monoclinic CdAlGaS4 [P2], -1% uniaxial strain along [100] by GLLB-SC -> calculated energy band gap 4.1 eV
L12 Fe3Pt [Pm-3m], +1% biaxial strain in the (001) plane by EAM (force field) -> softest optical mode frequency at q = 0 (negative if unstable) 140.9 cm^-1
HfB2 [P6/mmm], on the lattice of NbB2 by PBEsol -> softest optical mode frequency at q = 0 (negative if unstable) 506.3 cm^-1
tetragonal PbZnTe2 [I4/mcm], at 4 GPa by SevenNet-0 (machine-learned potential) -> average volume per atom 27 Å³ per atom